First-principles data

ordered Hf0.5Zr0.5O2 (space group Pc), Co_{Hf} center, polar orthorhombic phase, Hf and Zr in alternate (001) planes, charge -2, spin 3/2, about C1 symmetry, nucleus: Co with 6 O at 2.08 to 2.28 Å, part of the defect and with the most spin
functional: HSE06
remark: transition-metal guests' couplings missed their lab check; the orbital term is left out, and may be large
smallest-magnitude principal value of the ⁵⁹Co hyperfine tensor: -150 MHz
intermediate-magnitude principal value of the ⁵⁹Co hyperfine tensor: -167 MHz
largest-magnitude principal value of the ⁵⁹Co hyperfine tensor: -186 MHz
core contribution to the ⁵⁹Co Fermi-contact hyperfine constant: -238 MHz

Cl-for-O substitution in amorphous Ga-Zn oxide with 1 Ga to every 5 Zn, at an O site originally bonded to Zn at 1.96 Å, Zn at 2.00 Å, Zn at 2.02 Å, Zn at 2.03 Å
functional: HSE06 (relaxed in HSE06)
remark: a learned potential made the glass; not checked against measurements; one site in one model
Fermi level, counted upwards from the conduction band minimum, at which the ion takes two electrons and parts into a neutral O vacancy and a distant ion (charge +1): 0.42 eV

AlH2Cl* → AlHCl* + H* on Al/Ru-terminated RuAl(110)
functional: rev-vdW-DF2
remark: this method puts whole depositions too far uphill
reaction energy with each species adsorbed separately: 0.02 eV

shorted metal-ferroelectric-metal structure of Pca2_1 ZrO2(111) with Ru(0001) as top and bottom electrodes, 8 cation planes thick, hcp Ru strained to fit the film, abrupt single-domain model, polarization counted from cubic fluorite
functional: PBEsol on r²SCAN+rVV10 geometries
remark: the same calculation in HSE06 missed its lab check
conduction-band offset from the electrode Fermi level (P away from the interface): 1.38 eV
electron barrier height for polarization directed toward the interface: 1.61 eV
Φp (P pointing away from the interface): 2.44 eV
hole injection barrier at the electrode to which the polarization points: 2.21 eV

reaction MoH2Cp2* + H* → MoH2(Cp)* + CpH* on Mo/Si-terminated tetragonal MoSi2(110)
functional: r²SCAN+rVV10//rev-vdW-DF2
remark: the same calculation in rev-vdW-DF2 missed its lab check; only an estimate, as no saddle converged
activation barrier from reactants adsorbed at infinite separation: 0.95 eV

P-doped wurtzite GaN (8.33% anion substitution), stress-free, Ga48P4N44 cell
functional: r²SCAN+rVV10
remark: not checked against measurements
thickness-mode electromechanical coupling coefficient kt²: 1.3 %

amorphous InGaZnO4 with 6.9 OH per nm², band of the symmetric Si-Cl stretch of Cl bonded to Si (mixed with the Si-Si stretch of Si bonded to three Cl and Si; the highest in wavenumber of 3 such; one mode per cell) at the reacting site after the step O-H* + Si2Cl6 → O-Si(SiCl3)Cl2* + HCl (SiCl3 = trichlorosilyl), 1.2 nm² cell
functional: PBEsol
remark: one small patch, and a learned potential made the glass; the product may have lower forms
mean bond distance of the stretching bonds: 2.058 Å

gaseous AlMe2(iPr-amd), name: (N,N'-diisopropylacetamidinato)dimethylaluminium
functional: binary-encounter-Bethe (BEB) theory on G0W0 levels//ωB97X-D3(BJ)
remark: not checked against measurements
total EI cross section (70 eV): 36.9 Å²
total EI cross section (100 eV): 35.6 Å²
total EI cross section (200 eV): 27.9 Å²
total EI cross section (500 eV): 16.2 Å²
total EI cross section (1000 eV): 9.77 Å²

cubic indium(III) phosphide (space group F-43m), N_{P}–H_{i} pair, charge 0, spin 1/2, about C3v symmetry, nucleus: In with 4 P at 2.55 to 2.56 Å, 4.07 Å from the atom with the most spin, mean of 3 alike
functional: PBEsol on HSE06 geometries
Voronoi spin population of the atom: 0.019 electrons

rutile SnO2 (space group P42/mnm), Al on Sn's site next to In on Sn's site, charge -1, spin 1/2, about Cs symmetry, nucleus: Sn with 6 O at 2.06 to 2.10 Å, 3.56 Å from the atom with the most spin
functional: HSE06
remark: the isotropic part lacks core polarization
tin-119 hyperfine tensor eigenvalue with the smallest absolute value: 21.3 MHz
intermediate-magnitude principal value of the ¹¹⁹Sn hyperfine tensor: 22.4 MHz
A(¹¹⁹Sn) principal value (largest in magnitude): 22.9 MHz

Si0.5Ge0.5(100)-(2×1), with one H on each dimer atom, etch step (*Ge)2(*SiH)Ge(OH) + H2O(g) + H2O(g) → (*Ge)(*SiH)Ge(OH)2 + *GeH + H2O(g) (H2O breaking the Ge-Ge back bond, with a second H2O as the proton's relay), 1.22 nm² cell
functional: r²SCAN+rVV10
remark: one random arrangement of the alloy
Ge–O distance of the newly created bond at the product geometry: 1.80 Å
Ge–H distance of the newly created bond at the product geometry: 1.53 Å

anatase titania, vanadium atom occupying a Ti lattice site, charge +2, spin 1/2, about C1 symmetry, nucleus: Ti with 6 O at 1.84 to 2.07 Å, 2.07 Å from the atom with the most spin
functional: DD-PBE0 on HSE06 geometries
remark: not checked against measurements; a lower, rearranged state exists
⁴⁷Ti QCC: 20.7 MHz

m-zirconium oxide, Ga_{Zr}–Ga_{Zr} pair, charge -1, spin 1/2, about C1 symmetry, nucleus: Ga with 6 O at 1.93 to 2.07 Å, part of the defect, 1.98 Å from the atom with the most spin
functional: DD-PBE0 on HSE06 geometries
remark: this charge is never the stable one
CQ(⁶⁹Ga): 15.5 MHz
Voronoi spin population of the atom: -0.008 electrons

CH3OH* → CH3O* + H* on Ru(0001) precovered with 1.3 dmbd nm⁻², 1.59 nm² cell, dmbd: 2,3-dimethylbutadiene
functional: rev-vdW-DF2
remark: not checked against measurements
reaction energy with each species adsorbed separately: -0.70 eV

amorphous Ga-Zn oxide (Ga:Zn = 1:2), O atom (neighbours Ga at 1.89 Å (which has 5 O), Ga at 1.90 Å (3 O), Zn at 1.95 Å (4 O); 2.78 Å from the defect) at an O vacancy (charge +1; the missing O was bonded to 1 Ga and 2 Zn; nearest metals Ga at 1.6 Å, Zn at 1.9 Å, Zn at 2.1 Å, Ga at 2.9 Å and Zn at 3.4 Å)
functional: LAK on r²SCAN geometries
remark: a learned potential made the glass; this form is never the stable one in HSE06
spin-up minus spin-down s-electron count in the atomic PAW sphere: 0.007 electrons
p-electron spin moment of the atom within its PAW sphere: 0.051 electrons

wurtzite ZnO (space group P63mc), Pt on Zn's site, neutral, 2 unpaired electrons, Pt relaxed off the site
functional: r2SCAN
remark: rough, as an atom is too loosely held to be harmonic
minimum principal value of the onsite force-constant tensor Φii of the platinum atom: 8.5 eV/Å²
intermediate principal value of the onsite force-constant tensor Φii of the platinum atom: 9.0 eV/Å²
largest eigenvalue of the on-site force-constant matrix of Pt: 16.3 eV/Å²